Crystal  Space group  Case  Functional  Electron band mass [mₑ]
CaAg2S2  P-3m1, #164  under 10 GPa pressure  r2SCAN  0.22